{"formula": "non-crystalline In-Ga oxide of metal composition In:Ga = 1:1", "case": "Ga atom (bonded to 4 O at 1.85 to 1.94 Å), melt-quench model no. 1, without defects", "xc": "LAK on r2SCAN geometries", "remark": "such values missed their lab check; a learned potential made the glass; the sign means little, as η is near 1", "⁷¹Ga quadrupolar coupling constant C_Q [MHz]": 11.4}
{"formula": "near-surface C out-diffusion in Mo(110)", "case": "1.8 at./nm² of C, subsurface-to-surface migration between the most stable sites, starting depth up to 2.15 Å", "xc": "r2SCAN+rVV10 + harmonic transition-state theory on rescaled rev-vdW-DF2 geometries and vibrations", "base-10 logarithm of the rate constant in s⁻¹ at 200 °C": 1.7, "base-10 logarithm of the rate constant in s⁻¹ at 300 °C": 3.7, "base-10 logarithm of the rate constant in s⁻¹ at 400 °C": 5.1}
{"formula": "CH2N(CH2)CH2C(CH2)O/Cu(111)", "xc": "rev-vdW-DF2", "d(O_ads–Cu_surf), shortest [Å]": 2.03, "d(C_ads–Cu_surf), shortest [Å]": 2.14, "maximum C–C bond distance in the adsorbate [Å]": 1.50, "C–O bond distance in the adsorbate [Å]": 1.35, "length of the longest C-N bond within the adsorbed species [Å]": 1.48}
{"formula": "bare Rh(111)", "case": "C atom (in C2H5S; bonded to 2 H, C and S) of reacted EtSH (split into C2H5S (on Rh) and H (on Rh)), coverage 1.01 per nm²", "xc": "RPBE ΔSCF on r2SCAN+rVV10 geometries", "remark": "not checked against measurements; other products may be lower", "core-level C 1s binding-energy shift (relative to C bonded to 2 H, C and S in gaseous EtSH, after adding the adsorbate-free surface's work function) [eV]": -1.60}
{"formula": "bare TiN(100)", "case": "reaction MoO2Cl2 → MoO2Cl* + Cl* at a full inhibitor layer of thiophene (bound by thiophene → C4H3S* + ½ H2; 3.9 per nm²), 1.78 nm² cell, gas at 10 Pa", "xc": "transition-state theory on optB88-vdW//r2SCAN+rVV10", "remark": "not checked against measurements; an unconfirmed saddle; its electronic state is in doubt; other bonds change too; the product can fall back, so it assumes a further step that takes 1 s; with estimated vibrations", "log₁₀ of the net reaction rate per surface site (s⁻¹) at 250 °C, side reactions ignored": 2.6, "log₁₀ of the net reaction rate per surface site (s⁻¹) at 400 °C, side reactions ignored": -1.0, "log₁₀ of the net reaction rate per surface site (s⁻¹) at 550 °C, side reactions ignored": -3.3}
{"formula": "α-Al2O3", "case": "Fe substitutional on Al, charge +2, spin 3/2, about C3 symmetry, nucleus: Fe with 6 O at 1.80 to 1.91 Å, part of the defect and with the most spin", "xc": "HSE06 hybrid DFT", "∫(ρ↑ − ρ↓) dV over the atom's Voronoi cell [electrons]": 2.839, "spin-up minus spin-down s occupation in the atom's PAW sphere [electrons]": 0.015, "spin-up minus spin-down p occupation in the atom's PAW sphere [electrons]": 0.033, "integrated d spin density inside the atomic PAW sphere [electrons]": 2.774}
{"formula": "regular Si-O bond near the interface of Si4O5N2 on Si(001)", "case": "0.7 Å into the Si from interface 1, total charge 0, reaction: Si-O + H2 → Si-H + H-O", "xc": "HSE06 + transition-state theory with a kT/h prefactor", "remark": "one path at one site in one model; not checked against measurements", "log10 of the ZPE-corrected forward rate constant in s⁻¹ at 125 °C": -1.6, "log10 of the ZPE-corrected forward rate constant in s⁻¹ at 400 °C": 4.6, "log10 of the backward rate constant in s⁻¹, including ZPE correction, at 125 °C": -2.9, "log10 of the backward rate constant in s⁻¹, including ZPE correction, at 400 °C": 3.8}
{"formula": "AlN (wurtzite), Ca content 16.7% and Zr content 16.7% of cation sites", "case": "(0001) film, ε_xx = ε_yy = -1%, single SQS cell (Al32Ca8Zr8N48)", "xc": "r2SCAN+rVV10", "Al effective coordination number": 3.9, "mean bond length around Al [Å]": 1.905, "Ca effective coordination number": 4.0, "mean bond length around Ca [Å]": 2.271, "Zr effective coordination number": 3.9, "mean bond length around Zr [Å]": 2.061}
{"formula": "reaction Hf(N(CH3)2)(NH2)* → Hf(HN(CH3)2)(NH)* on Hf/N-terminated HfN(100)", "xc": "r2SCAN+rVV10//rev-vdW-DF2", "remark": "the same calculation in rev-vdW-DF2 missed its lab check; the program warned about an electronic state", "activation energy (E_a) relative to the adsorbed reactant state [eV]": 2.18}
{"formula": "gaseous BI", "case": "name: boron monoiodide", "xc": "ωB97M-V without VV10//ωB97X-D3(BJ)", "remark": "not checked against measurements", "α_iso (static, electronic) [Å3]": 8.13}
{"formula": "LuNi4B", "sg": "P6/mmm", "case": "r2SCAN structure", "xc": "LAK", "⟨v_F⟩ [×10⁵ m/s]": 4.34}
{"formula": "bare (0001) face of ruthenium", "case": "HfI4 adsorbed on a full inhibitor layer of acetic acid (bound by AcOH → C2H3O2* + ½ H2; 7.6 per nm²), less one molecule per cell,, slab cell with a surface area of 1.57 nm²", "xc": "r2SCAN+rVV10", "nearest-neighbour distance from the molecule's I to inhibitor H [Å]": 3.24, "elevation of the precursor's Hf above the highest non-hydrogen atom of the undisturbed layer [Å]": 4.0, "q_Bader of the adsorbed molecule [e]": -0.05}
{"formula": "monoclinic HfZrO4", "sg": "Pc", "case": "N substitutional on O, polar orthorhombic phase, alternating Hf/Zr (001) layers, charge state +3, O site coordinated by 2 Zr (2.04–2.16 Å) and 1 Hf (2.13 Å)", "xc": "r2SCAN meta-GGA", "remark": "such values missed their lab check", "O 1s XPS binding energy shift from the pristine host (initial-state approximation, one atom 5.0 Å away from the defect center) [eV]": 0.65}
{"formula": "β-Si3N4", "case": "C substitutional on Si next to a missing N atom, charge 0, spin 1/2, on the N site with 3 Si at a mean 1.73 Å, about Cs symmetry, nucleus: Si with 3 N at 1.75 to 1.77 Å, 3.28 Å from the atom with the most spin", "xc": "DD-PBE0 on HSE06 geometries", "∫(ρ↑ − ρ↓) dV over the atom's Voronoi cell [electrons]": 0.011}
{"formula": "gas-phase dissociative ionization e⁻ + SiCl3(OiPr) → SiCl2(OiPr) + Cl⁺ + 2 e⁻", "xc": "B2GP-PLYP-D3(BJ)//ωB97X-D3(BJ)", "remark": "not checked against measurements", "0 K thermochemical threshold energy [eV]": 17.64}
{"formula": "Ru(0001)/a-Al2O3/Ru(0001)", "case": "O atom (bonded to 3 Al at 1.76 to 1.89 Å; 3.7 Å into the amorphous Al2O3 from the electrode's outer plane) in a stack", "xc": "PBEsol ΔSCF on r2SCAN geometries", "remark": "atoms' shifts narrowly missed their lab check; one small model of the interface; the stack has a lower, rebuilt form; the shift's zero is unsure by a few tenths of an eV", "O 1s peak shift toward higher binding energy from the average position in a-Al2O3 at 3 to 5.5 Å from the metal surface [eV]": 0.34, "O 1s ΔBE (initial state only, vs. the a-Al2O3 average taken 3–5.5 Å from the metal) [eV]": 0.36, "final-state (relaxation) component of the O 1s chemical shift referenced to the mean peak position in amorphous Al2O3 at 3 to 5.5 Å from the metal [eV]": -0.02}
{"formula": "polar o-Hf0.5Zr0.5O2 with 6.25% of the cations replaced by Ga and 1.56% of the O sites left vacant as compensation", "case": "-2% biaxially strained (001) film, disorder represented by a single Hf15Zr15Ga2O63 SQS, concerted polarization flip, polar and spacer layers exchanging roles", "xc": "DFT-LDA", "remark": "the same calculation in r2SCAN+rVV10 missed its lab check; real films switch at far lower fields", "E_c,int from the path's maximum slope, forward direction [MV/cm]": 8.2, "intrinsic coercive field for backward switching, from the steepest slope of the energy path [MV/cm]": 5.8}
{"formula": "gas-phase reaction between SiH2Cl2 and SiF2 yielding the insertion product SiH2ClSiClF2", "xc": "ωB97X-D3(BJ)", "molar activation entropy from infinitely separated reactants along the singlet reaction path at 1 bar and 298 K [J/(mol K)]": -166.5, "ZPE contribution to ΔH‡ relative to the separated reactants on the singlet surface [kJ mol⁻¹]": 3.3}
{"formula": "1T-PtSe2 monolayer, free-standing, with one top-side Se point vacancy and one Cr atom", "xc": "rev-vdW-DF2 on r2SCAN+rVV10 geometries", "remark": "the same calculation in r2SCAN+rVV10 missed its lab check", "ΔE_TS for atom permeation, referenced to the gas-phase atom [eV]": -1.56, "transition-state energy for passing through the sheet, relative to an adatom on the pristine sheet [eV]": 0.08}
{"formula": "cubic NiSi2", "sg": "Fm-3m", "case": "substrate-free layer, 2.87 nm thick, parallel to the (100) plane, 21 atomic layers thick, Si-terminated top and bottom, current in the [011] direction at 300 K, site-projected within atomic spheres", "xc": "r2SCAN meta-GGA", "fraction of the ballistic conductance carried by layer 1 from the top (Si) [%]": 8.6, "fraction of the ballistic conductance carried by layer 2 from the top (Ni) [%]": 7.3, "fraction of the ballistic conductance carried by layer 3 from the top (Si) [%]": 2.8, "fraction of the ballistic conductance carried by layer 4 from the top (Ni) [%]": 5.2, "fraction of the ballistic conductance carried by layer 5 from the top (Si) [%]": 2.7, "fraction of the ballistic conductance carried by layer 6 from the top (Ni) [%]": 4.8}
{"formula": "uncovered (110) surface of TiO2 in the rutile structure", "case": "etch step *OH + *OH → *O + H2O(g) (H2O forming from OH and a neighbouring OH; once the site has reacted with 2 HF), A = 1.15 nm² per surface cell", "xc": "RPBE//r2SCAN+rVV10", "remark": "not checked against measurements; a better way to the gas may need less; sensitive to the slab's thickness", "desorption energy of the product molecule [eV]": 0.72}
{"formula": "cubic Al", "sg": "Fm-3m", "case": "open step edge parallel to [11-2] between (111) terraces, no reconstruction, monolayer-high, from the (465) vicinal surface with 14.2 Å wide terraces", "xc": "LDA on rescaled PBEsol geometries", "remark": "the same calculation in r2SCAN+rVV10 missed its lab check", "ledge formation energy per edge repeat unit [meV]": 449, "step formation energy β per unit length [meV/Å]": 91.8}
{"formula": "the gas-phase ligand exchange TiI4 + Al(C2H5)3 → Ti(C2H5)I3 + Al(C2H5)2I", "xc": "ωB97X-D3(BJ)", "entropy of the singlet transition state for step 1 of 2 relative to the separated reactants at 298 K and 1 bar [J/(mol K)]": -192.0, "zero-point vibrational energy (ZPVE) of the transition state relative to the separated reactants for singlet step 1 of 2 [kJ mol⁻¹]": 4.4}
{"formula": "a-In–Ga–Zn–O with cation ratio In:Ga:Zn = 2:1:2", "case": "O atom (bonded to 2 In, 1 Ga and 1 Zn; 3.96 Å from the defect) at interstitial H (charge +1; as a hydroxyl; nearest metals Zn at 2.4 Å, Zn at 2.5 Å, In at 2.8 Å, Ga at 3.0 Å and In at 3.1 Å)", "xc": "r2SCAN meta-GGA", "remark": "not checked against measurements; a learned potential made the glass; without the cell's charged background, about 0.2 eV higher per unit of positive charge; with the core hole its sign may differ", "initial-state contribution to the O 1s binding energy shift from the average over O atoms in the defect-free film [eV]": 0.43, "O 1s binding energy shift in the initial-state approximation, relative to the same atom without the defect [eV]": 0.19}